First-principles data

| compound | symmetry | system | theory | remark | result |
|---|---|---|---|---|---|
| tetragonal Mg₄InNbO₈ | I4̄ | - | SevenNet-l3i5 (machine-learned potential) | - | C44 41.59 GPa; ν_H 0.341; speed of sound (longitudinal, polycrystalline) 5.736 km s⁻¹; aggregate shear-wave velocity V_S 2.816 km s⁻¹; Debye temperature (elastic) 389.0 K |
| tetragonal Ni | I4/mmm | external pressure of 8 GPa | LDA | doubtful | DOS within ~0.2 eV of E_F 1.397 states/eV per atom; degree of spin polarisation around E_F -57.57 % |
| GeSSe | - | sheet | RPBE | doubtful | IP 6.05 eV |
| Mn2Ni4ZnGe | C2/m | +2.4% uniaxial strain along [001] | GGA-PBEsol | - | longest Mn–X distance (X = first-shell neighbor) 2.685 Å; mean lateral strain ε_lat -0.866 % |